Computed values

C dangling bond back-bonded to three Si atoms near the Al2O3/4H-SiC(0001) interface, 0.9 Å into the 4H-SiC from interface 2, the C face, (000-1), of 4H-SiC against Al2O3, total charge +1, reaction: among the atoms of C-H + H in a bond of the channel, a step that breaks C-Si, C-H and Al-H and forms C-H and C-Al by HSE06 (remark: one path at one site in one model; a more direct path may be much lower; this method missed its lab check) → energy of the transition state relative to the neutral dangling bond alone, H2 in the gas and a hole at the valence edge of 4H-SiC -1.03 eV